Calculated properties

H/Ge(111) at a coverage of one H on every top-layer Ge atom, etch step (*Ge)Ge(OH)3 + H2O(g) → *GeH + Ge(OH)4(g) (H2O breaking the last Ge-Ge back bond), 1.25 nm² cell; transition-state theory on HSE06-D3(BJ)//r²SCAN+rVV10 with a ωB97M-V cluster correction (remark: r2SCAN+rVV10 missed its lab check on barriers); common logarithm of the rate in s⁻¹ per empty site for crossing the barrier from the gas at 1 Torr and 25 °C: -23.6; common logarithm of the rate in s⁻¹ per empty site for crossing the barrier from the gas at 1 Torr and 250 °C: -12.7; common logarithm of the rate in s⁻¹ per empty site for crossing the barrier from the gas at 1 Torr and 600 °C: -6.8; decadic logarithm of the barrier-crossing rate constant in s⁻¹ from the adsorbed state at 25 °C: -19.9; decadic logarithm of the barrier-crossing rate constant in s⁻¹ from the adsorbed state at 250 °C: -6.1; decadic logarithm of the barrier-crossing rate constant in s⁻¹ from the adsorbed state at 600 °C: 1.2
clean Ru(101̄0), ordered monolayer of the thiol C12H26S (R-SH → RS* + ½ H2, R = dodecyl); BEEF-vdW on rev-vdW-DF2 geometries (remark: not checked against measurements; a small difference, which magnifies errors); energy change per molecule added on taking the packing density from 3.49 to 4.36 per nm² (negative if energy is released): -3.2 eV
fluorinated (1̄11) face of monoclinic-phase HfO₂ carrying 18.3 fluorine atoms per square nanometer, surface Hf atom (bonded to 4 F and 4 O; 2.3 Å below the adsorbate-free surface's top heavy atom) beside intact adsorbed BF3, coverage 0.76 per nm²; r²SCAN ΔSCF on r²SCAN+rVV10 geometries (remark: its lab check passed, but had no case like this; the surface is metastable, as it has a lower form; a bond of the surface opens; less sure for a transition metal in a compound); E_B(Hf 4f7/2) − E_B(substrate Hf 4f7/2): 1.33 eV; Hf 4f7/2 XPS shift due to initial-state effects, measured from the substrate's own peak: 1.08 eV; ΔBE_final(Hf 4f7/2) vs. substrate peak: 0.25 eV
3C-SiC [F-43m], B on C's site next to B on C's site, 3C polytype, charge +1, spin 1/2, about Cs symmetry, nucleus: Si with 3 C at 1.86 to 1.90 Å and 1 B at 2.14 Å, 2.14 Å from the atom with the most spin, mean of 2 alike; HSE (remark: probably depends on the cell's size); spin density integrated over the atom's Voronoi cell: 0.029 electrons; l = 0 projected spin population in the atom's PAW sphere: 0.001 electrons; atomic p spin population ρ_p (PAW sphere): 0.015 electrons; d contribution to the site's PAW-sphere spin magnetisation: 0.004 electrons
Si(100)-(2×1), with one Br on each dimer atom, In atom (in C2H6In; bonded to 2 C, and to Br of the surface) of reacted InMe3 (split into C2H6BrIn (with Br from the slab, with no bond to the surface) and CH3 (on Si)), coverage 0.85 per nm²; r²SCAN on r²SCAN+rVV10 geometries (remark: other products may be lower); ground-state partial charge on In from Bader analysis: 1.24 e; q_Bader(In) with the core hole (hole charge included): 1.58 e; adsorbate Bader electron gain in the core-hole state (overstates charge transfer): 0.33
gaseous CHFBr2, name: dibromofluoromethane; binary-encounter-Bethe (BEB) theory on G0W0 levels//ωB97X-D3(BJ) (remark: not checked against measurements); total ionization cross section at an incident electron energy of 100 eV: 10.9 Å²; total ionization cross section at an incident electron energy of 200 eV: 8.57 Å²; total ionization cross section at an incident electron energy of 500 eV: 5.02 Å²; total ionization cross section at an incident electron energy of 1000 eV: 3.04 Å²
film of SiO₂ on (110) Si₀.₇₅Ge₀.₂₅ fully strained to Si, Si atom (bonded to 3 O at 1.62 to 1.64 Å and 1 Si at 2.41 Å; 1.2 Å from the defect's centre; 4.0 Å into the amorphous SiO2 from the interface) at an O vacancy (charge 0; 3.4 Å into the amorphous SiO2 from the interface) in a stack; HSE (remark: one small model of the interface); IAO-derived net atomic charge q(Si) in the ground state: 1.39 e
interstitial H in amorphous In-Mg oxide (In:Mg = 5:1), 145-atom sample no. 1; r²SCAN + transition-state theory (remark: a learned potential made the glass; not checked against measurements); H/D isotope effect on diffusivity (D_H/D_D) at 100 °C: 2.1; H/D isotope effect on diffusivity (D_H/D_D) at 200 °C: 1.7; H/D isotope effect on diffusivity (D_H/D_D) at 300 °C: 1.6; H/D isotope effect on diffusivity (D_H/D_D) at 400 °C: 1.5